Calculated properties

formula & symmetry & case & method & result \\
\hline
Li2MgSi & F-43m & - & PBEsol0 & calculated VBM–CBM gap 1.16 eV \\
BaCuPS4 & I-4 & +4.5% biaxial strain in the (001) plane & HSE & calculated minimum vertical band gap 3.449 eV; energy difference ΔE with respect to the unstrained lattice 12.76 meV/atom; average in-plane normal stress (+ tensile, − compressive) 1.918 GPa \\
ordered Ga0.75Al0.25Te0.25Se0.75 & #156 & at 4 GPa & HSE06+D3 & volume 23.7 Å³ per atom \\
H5NCl2 & #44 & - & DD-PBE0 & calculated minimum vertical band gap 8.852 eV \\